Relaxed structures from a DFT study of the aqueous equilibrium [Mn(C2H7NO)(H2O)4]²⁺ ⇌ [Mn(C2H7NO)(OH)(H2O)3]⁺ + H⁺; ligand, in any protonation state: ethanolamine

They can include metastable forms and fragments. Learned potentials proposed many of the starting structures.

A dissolved species (2 C, 16 H, 1 Mn, 1 N and 6 O atoms, charge +1, sextet), relaxed in B3LYP-D4 in a continuum of water:
26
pbc="F F F"
Mn 0.566 -0.173 0.779
N 0.333 -0.248 -1.481
C -0.969 0.049 -2.119
C -1.435 1.481 -1.88
O -1.742 1.779 -0.522
H 1.044 0.379 -1.87
H 0.628 -1.188 -1.758
H -1.716 -0.657 -1.721
H -0.917 -0.106 -3.211
H -0.667 2.185 -2.252
H -2.347 1.645 -2.474
O 0.626 -2.461 0.743
O 0.502 1.89 0.771
O 2.822 -0.36 0.678
O -1.687 -0.339 1.156
O 0.826 -0.493 3.018
H -0.877 1.951 -0.015
H 0.396 -2.896 1.58
H 0.083 -2.902 0.07
H 0.429 2.321 1.634
H 3.295 0.37 0.247
H 3.177 -1.169 0.275
H -2.102 -1.161 0.851
H -1.998 0.367 0.534
H 0.1 -0.159 3.57
H 1.631 -0.105 3.398

A dissolved species (2 C, 14 H, 1 Mn, 1 N and 5 O atoms, charge +1, sextet), relaxed in B3LYP-D4 in a continuum of water:
23
pbc="F F F"
Mn -0.6 -0.711 0.339
N 0.54 0.538 -1.176
C 1.622 1.284 -0.503
C 1.106 1.906 0.78
O 0.57 0.843 1.589
H -0.097 1.192 -1.638
H 0.929 -0.045 -1.921
H 2.43 0.574 -0.267
H 2.046 2.077 -1.141
H 1.924 2.414 1.314
H 0.312 2.64 0.564
O -1.297 -2.041 -1.382
O -1.63 -1.59 1.828
O 1.253 -2.081 0.467
O -2.325 0.782 0.063
H 0.111 1.211 2.359
H -1.449 -1.601 -2.234
H -2.116 -2.53 -1.202
H -1.175 -2.308 2.289
H 1.455 -2.543 -0.362
H 2.067 -1.599 0.687
H -2.488 1.114 -0.834
H -3.189 0.474 0.381

A dissolved species (2 C, 12 H, 1 Mn, 1 N and 4 O atoms, charge +1, sextet), relaxed in B3LYP-D4 in a continuum of water:
20
pbc="F F F"
Mn 1.084 -0.149 -0.262
N -0.975 0.256 -0.977
C -1.642 1.252 -0.111
C -1.363 0.94 1.346
O 0.067 0.899 1.507
H -1.501 -0.624 -0.965
H -0.989 0.572 -1.95
H -2.732 1.279 -0.273
H -1.236 2.244 -0.36
H -1.795 1.718 1.994
H -1.792 -0.038 1.626
O 1.54 -1.587 -1.928
O 2.771 0.866 -0.431
O 1.088 -1.919 1.047
H 2.809 1.725 0.012
H 0.79 -2.034 -2.352
H 0.379 -1.981 1.708
H 1.131 -2.793 0.625
H 2.069 -1.226 -2.658
H 0.296 0.6 2.401

A dissolved species (2 C, 14 H, 1 Mn, 1 N and 5 O atoms, charge +1, sextet), relaxed in B3LYP-D4 in a continuum of water:
23
pbc="F F F"
Mn 0.255 -0.264 -0.552
N -0.165 0.4 1.58
C -0.993 1.613 1.402
C -1.981 1.39 0.252
O -1.331 0.97 -0.916
H 0.648 0.597 2.166
H -0.699 -0.323 2.07
H -1.53 1.89 2.327
H -0.315 2.442 1.144
H -2.541 2.335 0.096
H -2.735 0.639 0.587
O -1.015 -2.165 -0.425
O 0.71 -0.91 -2.667
O 1.976 -1.597 0.132
O 1.907 1.271 -0.9
H 0.534 -1.836 -2.898
H 2.095 -2.428 -0.356
H -1.959 -1.985 -0.287
H 1.63 2.187 -0.742
H 1.965 -1.854 1.068
H 1.608 -0.731 -2.99
H -0.774 -2.796 0.272
H 2.708 1.153 -0.365

A dissolved species with 12 outer waters (2 C, 40 H, 1 Mn, 1 N and 18 O atoms, charge +1, sextet), relaxed in B3LYP-D4 in a continuum of water:
62
pbc="F F F"
Mn 0.491 0.05 0.298
N 0.033 0.189 -1.929
C -1.32 0.502 -2.437
C -1.77 1.916 -2.09
O -1.929 2.136 -0.691
H 0.701 0.859 -2.32
H 0.318 -0.719 -2.303
H -2.026 -0.228 -2.013
H -1.361 0.401 -3.536
H -1.051 2.647 -2.503
H -2.743 2.098 -2.57
O 0.599 -2.213 0.078
O 0.362 2.136 0.477
O 2.714 0.105 -0.192
O -1.727 -0.114 0.867
O 0.934 -0.318 2.504
H -1.01 2.211 -0.249
H 0.533 -2.672 0.947
H -0.053 -2.638 -0.531
H 0.151 2.535 1.337
H 2.952 0.831 -0.834
H 2.97 -0.732 -0.64
H -2.192 -0.944 0.568
H -2.104 0.62 0.333
H 0.262 0.204 3.014
H 1.834 0.043 2.697
O -1.297 0.882 3.445
H -1.229 1.849 3.263
H -1.639 0.507 2.603
O 1.044 -2.671 -3.572
H 1.066 -1.91 -4.171
H 1.775 -2.524 -2.926
O -2.911 -2.38 0.064
H -2.329 -2.668 -0.668
H -2.674 -2.959 0.829
O 1.442 3.827 -1.162
H 0.768 4.005 -1.835
H 0.997 3.192 -0.502
O -2.21 -3.77 2.33
H -2.2 -4.737 2.269
H -1.276 -3.515 2.516
O 2.822 -2.353 -1.453
H 3.462 -3.058 -1.274
H 2.074 -2.489 -0.817
O 0.411 -2.964 2.69
H 0.658 -2.012 2.812
H 1.075 -3.486 3.164
O -1.024 3.544 2.734
H -0.984 4.237 3.41
H -1.745 3.817 2.112
O -2.931 4.137 0.833
H -2.678 3.437 0.179
H -3.832 3.912 1.109
O 3.485 0.616 2.406
H 3.387 0.42 1.444
H 4.191 0.029 2.718
O 3.341 2.079 -1.912
H 2.643 2.766 -1.73
H 3.202 1.81 -2.833
O -1.018 -3.251 -1.878
H -0.357 -3.005 -2.574
H -1.073 -4.218 -1.91

A dissolved species with 12 outer waters (2 C, 38 H, 1 Mn, 1 N and 17 O atoms, charge +1, sextet), relaxed in B3LYP-D4 in a continuum of water:
59
pbc="F F F"
Mn 0.695 -0.733 0.084
N 2.284 0.003 -1.361
C 3.213 0.923 -0.675
C 2.449 1.824 0.279
O 1.726 0.988 1.197
H 1.813 0.488 -2.13
H 2.8 -0.77 -1.782
H 3.937 0.32 -0.107
H 3.781 1.55 -1.383
H 3.146 2.474 0.831
H 1.736 2.46 -0.272
O -0.027 -2.281 -1.434
O -0.609 -1.306 1.623
O 2.158 -2.282 0.88
O -0.732 0.768 -0.797
H 1.081 1.535 1.729
H -0.326 -1.918 -2.307
H -0.833 -2.666 -1.022
H -0.149 -1.902 2.231
H 2.588 -2.728 0.119
H 2.848 -1.84 1.424
H -0.47 1.001 -1.723
H -1.648 0.39 -0.852
O -1.602 3.117 0.434
H -1.218 2.362 -0.069
H -2.444 2.74 0.767
O 3.56 -0.567 2.553
H 2.888 0.066 2.21
H 3.305 -0.736 3.473
O -3.237 -0.268 -0.732
H -3.042 -1.162 -0.36
H -3.556 0.291 0.016
O -3.7 1.445 1.378
H -3.118 1.058 2.084
H -4.553 1.625 1.801
O -3.465 -0.499 -3.434
H -3.5 -0.387 -2.453
H -4.149 -1.153 -3.641
O -1.841 0.428 3.061
H -2.066 0.032 3.916
H -1.361 -0.299 2.517
O -0.895 -1.243 -3.802
H -1.868 -1.046 -3.732
H -0.782 -1.779 -4.601
O -0.042 2.421 2.592
H -0.556 2.838 1.857
H -0.656 1.719 2.925
O 2.523 -3.417 -1.616
H 2.533 -4.382 -1.694
H 1.573 -3.164 -1.651
O -2.263 -2.657 0.157
H -1.657 -2.198 0.835
H -2.71 -3.381 0.619
O 0.157 1.222 -3.33
H -0.282 1.907 -3.855
H -0.186 0.361 -3.675
O 2.335 3.085 3.902
H 1.475 2.896 3.468
H 2.94 2.429 3.526
